Computed values

When orthorhombic Hf₂Cu₂GeSiBiSb (I2₁2₁2₁, No. 24) is calculated with LDA+SOC (remark: doubtful: it includes the strain energy of another functional's geometry), the excess enthalpy over a mechanical mixture of P-4m2 Hf₂Cu₂GeSiSb₂ and P-4m2 Hf₂Cu₂GeSiBi₂ is 4.346 meV atom⁻¹.
When Y-site Sc (site 3 of 4) in orthorhombic Y₄CuSn₈ (Pmm2, No. 25) (site fraction 1/8) is calculated with DFT (PBEsol), the N(E) within ~0.4 eV of EF is 0.371 states/eV per atom.
When a neutral La-on-Pt antisite (next to 1 Ir and 6 La) in rhombohedral La₆IrCoPt₂ (R3, No. 146) (30 atoms per supercell, pure elements as reference) is calculated with optB88-vdW (remark: doubtful: it includes the strain energy of another functional's geometry), the defect formation enthalpy ΔHf is 3.61 eV.
We ran DFT-LDA on BaAlInPo4 (I222) and found that its enthalpy of formation is -0.61 eV/atom.
We ran r²SCAN+rVV10 on rhombohedral Ba₄La₃YTe₈ (R-3m, No. 166) and found that its N(E) within ~0.4 eV of EF is 0.501 states/eV per atom.
We ran N12 on a rhombohedral Au₆AgSn₈(10-11) slab (R-3, No. 148) (film 13.1 angstroms in thickness) (remark: doubtful) and found that its N(E) within ~0.2 eV of EF is 0.398 states/eV per atom.
When an orthorhombic NbNi₂(100) slab (Cmcm, No. 63) (film 7.8 angstroms in thickness) is calculated with HSE06 hybrid DFT, the N(E) within ~0.2 eV of EF is 0.728 states/eV per atom.
When In-site Ti in β-W-type Nb₃In (site fraction 1/8) is calculated with DFT (PBEsol), the N(E) within ~0.4 eV of EF is 1.204 states/eV per atom.
When monoclinic Zn₂WCu₁₂ (C2/m, No. 12) is calculated with HSE06 hybrid DFT, the net spin moment is 0.12 Bohr magnetons per atom.
When a neutral vacancy on the S sublattice (site 2 of 5) in trigonal ordered GaSe₀.₃₇₅S₀.₆₂₅ (P3m1, No. 156) (48 atoms per supercell, pure elements as reference) is calculated with rVV10, the defect formation enthalpy ΔHf is 3.08 eV.
We ran HSE06 hybrid DFT on neutral H in an interstitial position in orthorhombic ordered AlP₀.₇₅As₀.₁₂₅Sb₀.₁₂₅ (Amm2, No. 38) (32-atom host supercell) and found that its theoretical max. energy gap near EF is 1.563 eV and its theoretical HOMO-LUMO gap is 0.000 eV.
We ran HSE06 hybrid DFT on orthorhombic SrCa₂Pt (Pnma, No. 62) and found that its theoretical HOMO-LUMO gap is 0.000 eV.